Relaxed structures from a DFT study of these cases:
- interstitial P in Ni2Si (Pnma); P takes a site of Si and pushes that atom out
- a neutral Ni vacancy in Ni2Si (Pnma); the lowest of the inequivalent Ni sites
- P trapped at a vacancy of Ni in Ni2Si (Pnma); the lowest of the inequivalent Ni sites
- a neutral Si vacancy in Ni2Si (Pnma)
- P trapped at a vacancy of Si in Ni2Si (Pnma)
- P migration by the interstitial mechanism in Ni2Si (Pnma); at rest P takes a site of Si and pushes that atom out

They can include metastable forms, forms that only their symmetry keeps from distorting, and reference structures, such as a clean host or a free molecule. Many lattices were held, and may come from another functional. Learned potentials proposed many of the starting structures, and made any amorphous part.

A supercell (64 Ni, 1 P and 32 Si atoms), relaxed in r2SCAN:
97
Lattice="0 7.394 7.0094 0 -7.394 7.0094 9.878 0 -7.0094" pbc="T T T"
Ni 9.013 0.927 -3.918
Ni 5.784 -0.923 -3.049
Si 8.438 -0.924 -2.708
Si 8.431 2.728 -2.663
Ni 7.171 -2.789 -2.049
Ni 7.171 0.943 -2.048
Ni 4.709 0.959 -1.472
Ni 9.69 -2.663 -1.432
Ni 9.691 0.816 -1.433
Ni 9.673 4.619 -1.432
Si 5.969 2.782 -0.795
Si 5.736 -0.923 -0.75
Ni 7.902 -0.923 -0.527
Ni 8.239 -4.614 -0.416
Ni 3.286 -0.923 -0.436
Ni 8.241 2.767 -0.415
Ni 6.475 -2.782 0.437
Ni 6.475 0.935 0.438
Ni 1.603 0.962 0.412
Ni 6.554 4.625 0.433
Si 8.753 -2.768 0.738
Si 8.754 0.92 0.738
Si 8.845 -6.438 0.813
Si 3.886 -2.771 0.773
Si 3.887 0.924 0.773
Si 8.846 4.591 0.813
Ni 0.178 -0.923 1.441
Ni 5.143 -4.614 1.465
Ni 5.104 -0.924 1.507
Ni 5.143 2.768 1.465
Ni 7.602 -4.659 2.048
Ni 2.657 -0.923 2.029
Ni 7.57 -0.924 2.027
Ni 2.688 2.732 2.037
Ni 7.601 2.812 2.047
Ni 7.615 6.47 2.086
P 9.744 -0.923 2.438
Si 6.36 -6.482 2.717
Si 1.388 -2.79 2.656
Si 6.392 -2.784 2.728
Si 1.387 0.943 2.655
Si 6.392 0.936 2.729
Si 6.36 4.635 2.717
Ni 4.12 0.923 3.05
Ni 4.118 -2.771 3.05
Ni 8.938 -2.832 3.107
Ni 8.936 0.985 3.107
Ni 4.071 4.632 3.068
Ni 9.013 4.62 3.092
Ni 0.818 -0.924 3.792
Ni 0.793 -4.601 3.924
Ni 5.806 -4.626 3.922
Ni 5.815 -0.925 3.941
Ni 0.793 2.754 3.923
Ni 5.808 2.778 3.921
Si 3.561 -4.622 4.281
Si 3.543 -0.924 4.261
Si 3.562 2.774 4.282
Si 8.43 2.819 4.346
Si 3.51 6.47 4.301
Si 8.396 -0.924 4.417
Ni 2.287 -2.82 4.848
Ni 2.287 0.973 4.847
Ni 2.285 -6.382 4.991
Ni 7.207 -2.79 4.982
Ni 7.207 0.941 4.982
Ni 2.286 4.532 4.992
Ni 4.753 -2.784 5.522
Ni 4.754 0.936 5.521
Ni 4.71 4.588 5.538
Ni 9.672 0.927 5.578
Si 1.48 -0.923 5.847
Si 1.036 -4.579 6.193
Si 5.986 -0.924 6.222
Si 1.037 2.731 6.193
Si 5.968 2.764 6.214
Si 0.983 6.47 6.312
Ni 3.337 -4.615 6.571
Ni 3.523 -0.923 6.617
Ni 3.338 2.767 6.571
Ni 8.262 -0.923 6.653
Ni 1.738 -2.777 7.403
Ni 0.146 -0.924 7.444
Ni 1.738 0.93 7.404
Ni 6.553 0.921 7.443
Ni 1.603 4.585 7.422
Si 3.97 -2.791 7.803
Si 3.97 0.944 7.803
Ni 0.202 -4.538 8.441
Ni 0.202 2.691 8.443
Ni 5.169 -0.924 8.509
Ni 2.61 -0.924 9.036
Ni 2.687 2.814 9.046
Si 1.498 -2.854 9.751
Si 1.497 1.006 9.751
Ni 4.07 0.914 10.077
Ni 1.131 -0.926 11.089

A supercell (64 Ni, 1 P and 32 Si atoms), relaxed in r2SCAN:
97
Lattice="0 7.394 7.0094 0 -7.394 7.0094 9.878 0 -7.0094" pbc="T T T"
Ni 9.027 0.979 -3.904
Ni 5.813 -0.925 -3.072
Si 8.417 -0.924 -2.798
Si 8.453 2.852 -2.692
Ni 7.226 -2.807 -2.074
Ni 7.226 0.957 -2.074
Ni 9.69 -2.848 -1.47
Ni 4.771 0.912 -1.488
Ni 9.69 1.001 -1.468
Ni 9.69 4.541 -1.267
Si 6.078 -0.924 -0.796
Si 5.951 2.804 -0.84
Ni 8.41 -0.924 -0.609
Ni 3.395 -0.925 -0.456
Ni 8.193 -4.624 -0.41
Ni 8.191 2.776 -0.41
Ni 6.518 -2.835 0.368
Ni 6.519 0.987 0.369
Ni 6.52 4.612 0.422
Ni 1.675 0.951 0.462
Si 3.945 -2.786 0.767
Si 8.841 -2.774 0.756
Si 3.944 0.937 0.766
Si 8.841 0.925 0.757
Si 8.771 -6.435 0.88
Si 8.77 4.587 0.88
Ni 5.118 -0.924 1.41
Ni 5.134 -4.665 1.452
Ni 0.184 -0.923 1.454
Ni 7.576 -0.925 1.524
Ni 5.133 2.815 1.453
Ni 2.635 -0.924 1.961
Ni 2.668 2.79 2.031
Ni 7.614 -4.53 2.099
Ni 7.615 2.681 2.101
Ni 7.588 6.47 2.11
Si 6.193 -2.764 2.613
Si 6.192 0.915 2.613
Si 6.377 -6.439 2.714
Si 1.414 -2.792 2.713
Si 1.413 0.944 2.713
Si 6.377 4.59 2.714
Ni 3.964 -2.778 3.067
Ni 9.061 -2.609 3.134
Ni 9.062 0.759 3.134
Ni 3.962 0.93 3.066
Ni 4.094 4.624 3.072
Ni 9.028 4.568 3.105
P 7.444 -0.923 3.535
Ni 0.835 -4.666 3.911
Ni 5.785 -4.582 3.908
Ni 0.819 -0.924 3.905
Ni 5.784 2.732 3.908
Ni 0.833 2.817 3.912
Ni 5.402 -0.924 4.016
Si 3.202 -0.924 4.239
Si 3.512 -4.638 4.292
Si 8.455 2.693 4.317
Si 3.511 2.79 4.292
Si 3.536 6.469 4.282
Si 9.091 -0.925 4.85
Ni 2.225 -2.828 4.947
Ni 7.2 -2.681 4.94
Ni 7.201 0.834 4.94
Ni 2.225 0.979 4.948
Ni 2.295 -6.447 4.993
Ni 2.293 4.598 4.991
Ni 4.688 -2.796 5.544
Ni 4.689 0.948 5.544
Ni 4.771 4.632 5.52
Ni 9.69 1.004 5.741
Si 1.123 -4.61 6.208
Si 1.029 -0.924 6.176
Si 5.952 2.741 6.169
Si 1.125 2.762 6.208
Si 5.886 -0.924 6.262
Si 1.166 6.47 6.297
Ni 3.328 -0.924 6.541
Ni 3.368 -4.622 6.582
Ni 3.369 2.773 6.583
Ni 8.15 -0.924 6.775
Ni 1.644 -2.759 7.407
Ni 1.645 0.911 7.407
Ni 6.521 0.933 7.431
Ni 1.677 4.595 7.471
Si 3.909 -2.752 7.797
Si 3.909 0.904 7.798
Ni 0.193 -4.59 8.435
Ni 0.245 -0.924 8.417
Ni 0.193 2.743 8.434
Ni 5.157 -0.925 8.488
Ni 2.72 -0.923 9.001
Ni 2.669 2.757 9.041
Si 1.449 -2.781 9.669
Si 1.45 0.933 9.669
Ni 4.094 0.921 10.083
Ni 1.137 -0.924 10.891

A supercell (64 Ni, 1 P and 32 Si atoms), relaxed in r2SCAN:
97
Lattice="0 7.394 7.0094 0 -7.394 7.0094 9.878 0 -7.0094" pbc="T T T"
Ni 9.019 0.938 -3.94
Ni 5.846 -0.934 -2.996
Si 8.42 -0.926 -2.778
Si 8.451 2.766 -2.696
Ni 7.163 -2.92 -2.118
Ni 7.165 1.011 -2.104
Ni 9.647 -2.673 -1.459
Ni 9.664 0.934 -1.479
Ni 4.714 1.029 -1.436
Ni 9.694 4.596 -1.441
Si 5.998 2.81 -0.818
Ni 7.627 -1.005 -0.748
Si 5.512 -0.912 -0.685
Ni 8.253 -4.629 -0.43
Ni 3.22 -0.916 -0.391
Ni 8.247 2.788 -0.414
Ni 9.62 -0.782 0.187
Ni 6.443 -2.804 0.412
Ni 6.526 0.935 0.403
Ni 1.571 0.971 0.434
Ni 6.587 4.633 0.428
Si 8.727 -2.776 0.743
Si 8.861 -6.446 0.797
Si 3.891 -2.774 0.795
Si 3.862 0.94 0.791
P 8.701 1.04 0.78
Si 8.864 4.613 0.807
Ni 5.135 2.789 1.418
Ni 5.148 -4.642 1.453
Ni 0.175 -0.916 1.489
Ni 5.124 -0.911 1.552
Ni 7.603 -4.639 2.048
Ni 7.71 -0.913 1.96
Ni 7.613 6.466 2.05
Ni 2.666 -0.928 2.071
Ni 2.677 2.74 2.05
Ni 7.596 2.785 2.09
Si 6.358 -6.478 2.701
Si 1.423 -2.778 2.709
Si 6.43 -2.749 2.695
Si 1.411 0.935 2.692
Si 6.352 0.905 2.691
Si 6.348 4.622 2.701
Ni 9.08 0.922 3.038
Ni 4.135 -2.767 3.078
Ni 9.03 -2.795 3.084
Ni 4.092 0.917 3.073
Ni 4.081 4.624 3.115
Ni 9.037 4.604 3.074
Ni 0.816 -0.916 3.841
Ni 5.797 -4.579 3.9
Ni 5.849 -0.931 3.937
Ni 5.76 2.729 3.89
Ni 0.859 -4.58 3.964
Ni 0.83 2.734 3.961
Si 3.546 -4.596 4.314
Si 3.567 -0.93 4.3
Si 8.505 -0.923 4.324
Si 3.529 2.763 4.312
Si 8.499 2.762 4.313
Si 3.543 6.476 4.358
Ni 2.288 -2.779 4.932
Ni 2.299 0.941 4.906
Ni 7.236 0.917 4.916
Ni 2.307 -6.388 5.044
Ni 7.236 -2.76 4.958
Ni 2.3 4.561 5.056
Ni 4.764 0.91 5.539
Ni 9.691 0.95 5.543
Ni 4.714 4.54 5.548
Ni 4.755 -2.773 5.566
Si 1.414 -0.902 5.921
Si 5.997 -0.929 6.224
Si 1.086 2.727 6.23
Si 5.985 2.732 6.187
Si 0.997 -4.534 6.256
Si 0.926 6.469 6.362
Ni 3.271 -4.568 6.604
Ni 3.49 -0.926 6.64
Ni 8.285 -0.917 6.603
Ni 3.343 2.736 6.609
Ni 6.578 0.909 7.424
Ni 1.544 -2.628 7.49
Ni 1.676 0.855 7.462
Ni 1.592 4.587 7.466
Si 3.939 0.921 7.846
Si 3.86 -2.774 7.856
Ni 0.204 2.691 8.445
Ni 0.189 -4.559 8.48
Ni 5.174 -0.939 8.522
Ni 2.66 -0.921 9.124
Ni 2.692 2.812 9.067
Si 0.274 -1.006 9.163
Si 1.568 1.012 9.836
Si 1.578 -2.877 9.87
Ni 4.093 0.924 10.128
Ni 1.071 -0.906 11.153

A supercell (64 Ni, 1 P and 32 Si atoms), relaxed in r2SCAN:
97
Lattice="0 7.394 7.0094 0 -7.394 7.0094 9.878 0 -7.0094" pbc="T T T"
Ni 9.05 0.913 -3.911
Ni 5.93 -0.923 -2.912
Si 8.438 -0.924 -2.686
Si 8.523 2.766 -2.716
Ni 7.217 -2.842 -2.055
Ni 7.217 0.994 -2.054
Ni 9.629 -2.826 -1.454
Ni 9.63 0.976 -1.454
Ni 9.702 4.607 -1.501
Ni 4.753 0.957 -1.445
Si 6.006 2.833 -0.837
Si 5.93 -0.924 -0.716
Ni 8.255 -4.664 -0.417
Ni 3.348 -0.924 -0.436
Ni 8.216 -0.924 -0.411
Ni 8.254 2.816 -0.418
Ni 6.589 4.768 0.347
Ni 6.562 -2.817 0.387
Ni 1.619 0.92 0.423
Ni 6.561 0.968 0.388
Si 8.868 -6.451 0.843
Si 3.905 -2.796 0.785
Si 8.823 -2.787 0.783
Si 3.905 0.948 0.785
Si 8.823 0.938 0.782
Si 8.867 4.603 0.843
Ni 5.148 -4.696 1.379
Ni 5.128 -0.925 1.413
Ni 5.148 2.847 1.38
Ni 0.247 -0.924 1.507
Ni 2.684 -0.924 2.026
Ni 2.671 2.733 2.04
Ni 7.603 -4.645 2.068
Ni 7.601 -0.925 2.058
Ni 7.603 2.797 2.066
Ni 7.638 6.47 2.084
Si 6.289 -2.802 2.611
Si 6.291 0.953 2.611
Si 6.366 -6.469 2.716
Si 1.439 -2.756 2.708
Si 1.44 0.907 2.708
Si 6.366 4.621 2.717
Ni 9.102 -2.802 3.031
Ni 9.098 0.953 3.029
Ni 4.046 -2.775 3.078
Ni 4.047 0.927 3.079
Ni 4.05 4.566 3.115
Ni 9.049 4.632 3.098
Ni 5.69 -0.924 3.786
Ni 0.896 -4.626 3.922
Ni 5.724 -4.624 3.893
Ni 0.897 2.776 3.923
Ni 5.725 2.774 3.893
Ni 0.857 -0.925 3.964
Si 8.634 -0.925 4.199
Si 3.48 -4.597 4.328
Si 3.424 -0.924 4.266
Si 3.481 2.749 4.329
Si 8.521 2.779 4.293
Si 3.596 6.47 4.285
Ni 7.217 -2.835 4.749
Ni 7.217 0.985 4.751
Ni 2.303 -6.478 4.987
Ni 2.208 -2.801 4.957
Ni 2.21 0.952 4.96
Ni 2.303 4.629 4.988
Ni 9.701 0.938 5.506
Ni 4.696 -2.76 5.555
P 6.713 -0.926 5.634
Ni 4.696 0.913 5.557
Ni 4.754 4.589 5.563
Si 1.024 -4.64 6.215
Si 6.007 2.712 6.173
Si 1.024 2.791 6.216
Si 1.065 6.47 6.222
Si 0.724 -0.925 6.266
Ni 2.924 -0.926 6.483
Ni 3.29 -4.602 6.596
Ni 8.546 -0.924 6.649
Ni 3.29 2.754 6.597
Si 5.02 -0.924 6.887
Ni 1.504 -2.779 7.433
Ni 6.589 0.777 7.355
Ni 1.505 0.929 7.433
Ni 1.618 4.626 7.432
Si 3.76 -2.757 7.857
Si 3.76 0.909 7.856
Ni 0.204 -4.629 8.479
Ni 0.174 -0.925 8.542
Ni 0.203 2.78 8.478
Ni 5.1 -0.924 8.956
Ni 2.669 2.812 9.048
Ni 2.661 -0.924 9.064
Si 1.494 -2.788 9.732
Si 1.492 0.939 9.731
Ni 4.05 0.98 10.124
Ni 0.973 -0.925 10.95

A supercell (64 Ni, 1 P and 32 Si atoms), relaxed in r2SCAN:
97
Lattice="0 7.394 7.0094 0 -7.394 7.0094 9.878 0 -7.0094" pbc="T T T"
Ni 9.027 0.905 -3.905
Ni 5.823 -0.946 -3.059
Si 8.448 -0.931 -2.715
Si 8.422 2.664 -2.633
Ni 7.206 -2.8 -2.05
Ni 7.166 0.906 -2.017
Ni 9.693 -2.686 -1.455
Ni 9.659 4.62 -1.495
Ni 4.703 0.92 -1.449
Ni 9.687 0.873 -1.365
Si 5.856 -0.941 -0.764
Si 5.914 2.788 -0.79
Ni 8.063 -0.932 -0.504
Ni 8.281 -4.582 -0.422
Ni 3.223 -0.924 -0.448
Ni 8.191 2.816 -0.419
Ni 6.568 -2.783 0.435
Ni 6.388 0.927 0.435
Ni 1.574 0.951 0.418
Ni 6.573 4.629 0.437
Si 8.891 -2.71 0.73
Si 8.589 1.001 0.732
Si 8.861 -6.441 0.802
Si 3.857 -2.756 0.784
Si 3.858 0.923 0.778
Si 8.878 4.591 0.807
Ni 5.15 -4.573 1.453
Ni 0.177 -0.924 1.505
Ni 5.096 -0.949 1.471
Ni 5.119 2.797 1.471
Ni 7.566 -4.756 2
Ni 2.651 -0.92 2.038
Ni 7.587 -0.937 1.967
Ni 2.666 2.742 2.057
Ni 7.607 2.782 2.069
Ni 7.624 6.462 2.075
Si 6.347 -6.511 2.715
Si 1.413 -2.783 2.689
Si 6.361 -2.805 2.706
Si 1.397 0.935 2.675
Si 6.384 0.924 2.725
Si 6.372 4.62 2.707
P 9.693 -1.157 2.769
Ni 8.733 -2.988 3.064
Ni 4.1 -2.754 3.074
Ni 4.11 0.915 3.052
Ni 9.009 0.912 3.05
Ni 4.089 4.627 3.087
Ni 9.029 4.608 3.087
Ni 5.787 -4.657 3.917
Ni 0.829 -4.619 3.903
Ni 0.841 -0.922 3.865
Ni 5.802 -0.935 3.915
Ni 0.788 2.749 3.929
Ni 5.802 2.783 3.923
Si 3.554 -4.591 4.304
Si 3.511 -0.92 4.29
Si 3.559 2.763 4.285
Si 8.471 2.781 4.316
Si 3.596 6.472 4.326
Si 8.169 -0.947 4.417
Ni 2.265 -2.788 4.919
Ni 2.284 0.949 4.874
Ni 2.305 -6.31 5.03
Ni 7.148 -2.853 4.992
Ni 7.2 0.984 4.966
Ni 2.301 4.518 5.011
Ni 4.756 0.925 5.516
Ni 9.673 0.941 5.548
Ni 4.72 -2.76 5.556
Ni 4.736 4.612 5.564
Si 1.324 -0.898 6.001
Si 1.021 -4.574 6.211
Si 5.988 -0.933 6.212
Si 1.071 2.761 6.182
Si 5.992 2.771 6.221
Si 0.898 6.462 6.345
Ni 3.316 -4.595 6.6
Ni 3.458 -0.909 6.613
Ni 8.297 -0.926 6.647
Ni 3.387 2.785 6.572
Ni 6.556 0.908 7.427
Ni 1.863 1.005 7.382
Ni 1.576 4.594 7.434
Ni 1.605 -2.719 7.451
Si 3.883 -2.772 7.826
Ni 0.211 -0.598 7.847
Si 4.054 0.944 7.801
Ni 0.211 2.67 8.403
Ni 0.187 -4.561 8.467
Ni 5.179 -0.951 8.495
Ni 2.667 -0.918 9.039
Ni 2.705 2.834 9.057
Si 1.515 0.989 9.684
Si 1.51 -2.837 9.809
Ni 4.074 0.928 10.089
Ni 1.326 -0.838 11.156

A supercell (64 Ni, 1 P and 32 Si atoms), relaxed in r2SCAN:
97
Lattice="0 7.394 7.0094 0 -7.394 7.0094 9.878 0 -7.0094" pbc="T T T"
Ni 9.01 0.928 -3.937
Ni 5.819 -0.924 -3.012
Si 8.381 -0.924 -2.765
Si 8.468 2.758 -2.692
Ni 7.156 -2.869 -2.09
Ni 7.156 1.019 -2.089
Ni 9.654 -2.742 -1.484
Ni 9.654 0.895 -1.484
Ni 4.699 1.012 -1.451
Ni 9.696 4.605 -1.444
Si 5.989 2.808 -0.813
Si 5.54 -0.924 -0.699
Ni 7.668 -0.925 -0.685
Ni 8.249 -4.637 -0.424
Ni 3.237 -0.924 -0.377
Ni 8.249 2.789 -0.424
Ni 9.743 -0.924 0.122
Ni 6.454 -2.797 0.41
Ni 6.452 0.948 0.411
Ni 1.598 0.957 0.444
Ni 6.575 4.635 0.429
Si 8.861 -6.451 0.802
Si 3.887 -2.784 0.796
Si 8.729 -2.802 0.751
Si 3.887 0.936 0.797
Si 8.728 0.954 0.751
Si 8.861 4.603 0.802
Ni 5.141 -4.648 1.445
Ni 5.141 2.8 1.447
Ni 0.185 -0.924 1.492
Ni 5.135 -0.924 1.554
Ni 7.731 -0.923 1.931
Ni 7.6 6.47 2.047
Ni 7.61 -4.647 2.055
Ni 2.679 -0.923 2.114
Ni 2.685 2.735 2.056
Ni 7.61 2.798 2.054
Si 6.347 -6.475 2.707
Si 1.398 -2.775 2.694
Si 6.446 -2.766 2.692
Si 1.397 0.928 2.693
Si 6.448 0.918 2.693
Si 6.347 4.627 2.707
Ni 4.163 -2.779 3.067
Ni 9.038 -2.792 3.09
Ni 4.165 0.93 3.067
Ni 9.039 0.944 3.09
Ni 4.075 4.625 3.111
Ni 9.01 4.618 3.072
Ni 5.79 -4.588 3.901
Ni 0.786 -0.923 3.869
Ni 5.941 -0.924 3.918
Ni 5.791 2.738 3.901
Ni 0.845 -4.577 3.962
Ni 0.843 2.729 3.962
Si 3.534 -4.599 4.309
Si 3.692 -0.924 4.281
Si 8.489 -0.924 4.337
Si 3.536 2.75 4.309
Si 8.469 2.787 4.317
Si 3.522 6.47 4.359
Ni 2.311 -2.744 4.885
Ni 2.31 0.897 4.883
Ni 2.293 -6.402 5.036
Ni 7.242 -2.78 4.963
Ni 7.243 0.93 4.963
Ni 2.293 4.553 5.035
Ni 4.765 -2.766 5.558
Ni 4.766 0.916 5.558
Ni 9.697 0.942 5.567
Ni 4.7 4.534 5.558
P 1.46 -0.923 5.872
Si 1.029 -4.564 6.243
Si 6 -0.925 6.222
Si 1.03 2.717 6.243
Si 5.989 2.737 6.196
Si 0.945 6.47 6.352
Ni 3.297 -4.576 6.601
Ni 3.457 -0.924 6.629
Ni 8.287 -0.925 6.614
Ni 3.299 2.728 6.6
Ni 1.614 -2.673 7.44
Ni 1.615 0.825 7.438
Ni 6.576 0.91 7.438
Ni 1.598 4.59 7.454
Si 3.896 -2.774 7.849
Si 3.896 0.926 7.849
Ni 0.206 -4.563 8.471
Ni 5.154 -0.924 8.504
Ni 0.206 2.713 8.47
Ni 2.626 -0.924 9.122
Ni 2.684 2.812 9.063
Si 0.203 -0.924 9.162
Si 1.543 -2.87 9.828
Si 1.543 1.022 9.827
Ni 4.074 0.92 10.121
Ni 1.05 -0.924 11.136

A supercell (63 Ni, 1 P and 32 Si atoms), relaxed in r2SCAN:
96
Lattice="0 7.394 7.0094 0 -7.394 7.0094 9.878 0 -7.0094" pbc="T T T"
Ni 9.072 0.917 -3.939
Ni 5.802 -0.925 -3.083
Si 8.449 -0.925 -2.668
Si 8.446 2.772 -2.707
Ni 7.206 -2.77 -2.07
Ni 7.206 0.922 -2.07
Ni 9.679 -2.77 -1.439
Ni 4.734 0.919 -1.429
Ni 9.679 0.92 -1.44
Ni 9.656 4.659 -1.431
Si 5.985 -0.924 -0.799
Si 5.988 2.764 -0.812
Ni 8.252 -4.606 -0.425
Ni 3.311 -0.924 -0.404
Ni 8.259 -0.925 -0.402
Ni 8.253 2.758 -0.425
Ni 6.577 -2.768 0.419
Ni 6.577 0.918 0.418
Ni 6.565 4.619 0.415
Ni 1.539 0.855 0.469
Si 8.846 -6.474 0.753
Si 3.861 -2.774 0.806
Si 8.85 -2.783 0.81
Si 3.861 0.926 0.806
Si 8.85 0.933 0.81
Si 8.846 4.625 0.753
Ni 5.154 -4.61 1.426
Ni 5.136 -0.924 1.439
Ni 5.154 2.761 1.425
P 0.3 -0.925 1.779
Ni 2.7 2.826 2.049
Ni 7.669 6.468 2.026
Ni 7.62 -4.622 2.064
Ni 2.625 -0.923 2.063
Ni 7.61 -0.925 2.062
Ni 7.619 2.771 2.064
Si 6.386 -6.479 2.693
Si 6.353 -2.775 2.694
Si 6.353 0.926 2.693
Si 6.385 4.629 2.692
Si 1.561 -2.882 2.821
Si 1.56 1.034 2.821
Ni 4.069 -2.775 3.092
Ni 9.028 -2.775 3.086
Ni 4.069 0.927 3.093
Ni 9.028 0.926 3.085
Ni 4.115 4.634 3.095
Ni 9.073 4.626 3.071
Ni 5.783 -4.633 3.912
Ni 0.881 -0.924 3.911
Ni 5.777 -0.924 3.923
Ni 5.783 2.784 3.913
Ni 0.839 -4.664 3.976
Ni 0.838 2.815 3.977
Si 3.515 -4.635 4.316
Si 3.511 -0.924 4.327
Si 8.44 -0.924 4.287
Si 3.516 2.786 4.317
Si 8.446 2.773 4.303
Si 3.52 6.469 4.318
Ni 7.186 -2.786 4.933
Ni 7.186 0.937 4.934
Ni 2.265 -6.477 4.975
Ni 2.28 -2.776 5.013
Ni 2.28 0.928 5.013
Ni 2.265 4.627 4.974
Ni 4.734 -2.793 5.561
Ni 4.734 0.944 5.562
Ni 9.655 0.887 5.579
Ni 4.734 4.626 5.581
Si 1.085 6.47 6.083
Si 1.045 -0.925 6.235
Si 5.899 -0.925 6.217
Si 5.987 2.78 6.198
Si 1.027 -4.646 6.252
Si 1.027 2.797 6.252
Ni 8.136 -0.924 6.526
Ni 3.308 -4.626 6.59
Ni 3.33 -0.925 6.605
Ni 3.307 2.778 6.591
Ni 1.617 0.933 7.45
Ni 6.565 0.925 7.424
Ni 1.617 -2.783 7.45
Ni 1.539 4.69 7.479
Si 3.906 -2.774 7.812
Si 3.905 0.926 7.812
Ni 0.204 -0.924 8.445
Ni 0.21 -4.646 8.488
Ni 5.152 -0.924 8.472
Ni 0.21 2.797 8.487
Ni 2.685 -0.926 9.072
Ni 2.7 2.721 9.058
Si 1.424 -2.772 9.719
Si 1.425 0.923 9.719
Ni 4.114 0.911 10.104
Ni 0.84 -0.924 10.877

A supercell (63 Ni, 1 P and 32 Si atoms), relaxed in r2SCAN:
96
Lattice="0 7.394 7.0094 0 -7.394 7.0094 9.878 0 -7.0094" pbc="T T T"
Ni 9.075 0.919 -3.936
Ni 5.858 -0.925 -3.1
Si 8.459 -0.925 -2.679
Si 8.457 2.782 -2.714
Ni 7.215 -2.782 -2.073
Ni 7.215 0.934 -2.073
Ni 9.691 -2.778 -1.448
Ni 4.735 0.913 -1.413
Ni 9.691 0.928 -1.447
Ni 9.66 4.719 -1.435
Si 6.007 -0.925 -0.81
Si 5.992 2.755 -0.819
Ni 8.268 -4.609 -0.44
Ni 3.282 -0.924 -0.415
Ni 8.283 -0.925 -0.412
Ni 8.267 2.76 -0.44
Ni 6.591 -2.763 0.414
Ni 6.59 0.913 0.414
Ni 6.535 4.612 0.404
Ni 1.423 0.733 0.47
Si 8.802 -6.447 0.761
Si 3.806 -2.769 0.816
Si 8.86 -2.784 0.803
Si 3.807 0.921 0.815
Si 8.859 0.935 0.803
Si 8.802 4.598 0.76
Ni 5.143 -4.588 1.416
Ni 5.12 -0.925 1.409
Ni 5.142 2.74 1.414
Si 0.215 -0.924 1.775
Ni 7.601 -0.923 2.04
Ni 7.701 6.469 2.017
Ni 7.618 -4.619 2.054
Ni 2.617 -0.923 2.074
Ni 2.689 2.81 2.053
Ni 7.618 2.769 2.054
Si 6.396 -6.471 2.681
Si 6.347 -2.774 2.683
Si 6.346 0.926 2.683
Si 6.396 4.621 2.681
Si 1.544 -2.859 2.816
Si 1.544 1.011 2.816
Ni 4.063 -2.772 3.093
Ni 9.017 -2.767 3.082
Ni 4.063 0.924 3.093
Ni 9.018 0.919 3.082
Ni 4.132 4.626 3.092
Ni 9.076 4.625 3.073
Ni 5.78 -4.631 3.904
Ni 5.779 -0.924 3.906
Ni 5.78 2.783 3.905
Ni 0.849 -4.661 3.97
Ni 0.893 -0.924 3.955
Ni 0.849 2.813 3.971
Si 3.514 -4.637 4.317
Si 3.512 -0.924 4.334
Si 8.382 -0.924 4.278
Si 3.514 2.789 4.318
Si 8.458 2.763 4.295
Si 3.596 6.469 4.309
Ni 7.18 -2.796 4.931
Ni 7.18 0.948 4.932
Ni 2.275 -6.489 4.959
Ni 2.284 -2.779 5.013
Ni 2.284 0.931 5.014
Ni 2.274 4.64 4.959
Ni 4.728 -2.797 5.562
Ni 9.661 0.826 5.575
Ni 4.727 0.948 5.563
Ni 4.735 4.633 5.597
P 1.155 6.469 5.986
Si 5.896 -0.924 6.203
Si 5.991 2.79 6.19
Si 1.009 -4.675 6.255
Si 1.039 -0.925 6.257
Si 1.009 2.826 6.255
Ni 3.28 -4.639 6.591
Ni 3.326 -0.925 6.613
Ni 8.123 -0.924 6.555
Ni 3.28 2.792 6.592
Ni 1.616 -2.793 7.445
Ni 1.616 0.944 7.444
Ni 6.535 0.934 7.413
Ni 1.422 4.813 7.481
Si 3.903 -2.783 7.813
Si 3.903 0.934 7.813
Ni 0.214 -4.644 8.481
Ni 0.207 -0.924 8.456
Ni 5.158 -0.925 8.473
Ni 0.213 2.796 8.48
Ni 2.692 -0.925 9.09
Ni 2.69 2.735 9.064
Si 1.418 -2.774 9.71
Si 1.418 0.925 9.71
Ni 4.132 0.918 10.101
Ni 0.818 -0.924 10.874
